DFT results

crystal & symmetry & theory & result \\
\hline
Tl$_3$PuBr$_8$ & C222, No. 21 & r2SCAN+rVV10 & net spin moment 0.3 μB/atom \\
Rb$_3$Tl$_3$SrBr$_8$ & R-3m, No. 166 & r2SCAN+rVV10 shifted to the HSE06 gap & refractive index for 589 nm light polarised normal to the c axis 1.85; refractive index along the c axis at 589 nm 1.83 \\
RbCu$_2$SbBr$_6$ & R-3, No. 148 & r2SCAN+rVV10 & enthalpy of formation -0.7 eV atom⁻¹ \\
MgV2Br6 & C2/m & r2SCAN+U+rVV10 & intralayer electron effective mass 2.6 mₑ; DOS effective mass m$_d$* of the conduction band 5.1 mₑ; effective density of states at the conduction band edge at room temperature 2.9e+20 per cm³; energy of the next same-spin conduction band above the lowest conduction band 0.02 eV; effective mass of holes 6.9 mₑ; in-plane hole effective mass 6.4 mₑ \\
AlOCl & Pmmn, No. 59 & r2SCAN+rVV10 & intralayer electron effective mass 0.39 mₑ; DOS effective mass m$_d$* of the conduction band 0.40 mₑ; effective density of states at the conduction band edge at room temperature 6.2e+18 per cm³; energy separation to the next conduction band 1.08 eV; effective mass of holes 1.9 mₑ; in-plane hole effective mass 1.4 mₑ \\
NbNi$_3$Pd$_2$ & Cmmm, No. 65 & r2SCAN & absolute value of eQV_zz/h at the palladium nucleus 79.7 MHz; highest nuclear quadrupole resonance frequency of palladium 23.9 MHz \\
BiNiO(AsO$_4$) & P-1, No. 2 & HSE06 & theoretical band gap E$_g$ 4.4 eV \\
Ba2Te2Se5 & Imma & r2SCAN+rVV10 & g(E$_F$) 0.22 per eV per atom \\
BaPtO3 & P63cm & r2SCAN with spin–orbit coupling & spin splitting of the valence band 0.00 meV; energy separation of the spin-split conduction bands 0.00 meV \\
NaTl2Al3F12 & R-3m & HSE06 & theoretical band gap E$_g$ 7.0 eV \\
MoPd$_6$Ga & P4/mmm, No. 123 & r2SCAN & atomic volume 15 A^3/atom \\
Sc$_2$PtCu & P4/mmm, No. 123 & r2SCAN & width of the hyperbolic region 0.00 eV; mean imaginary part of the interband dielectric function from 800 to 2500 nm 18 \\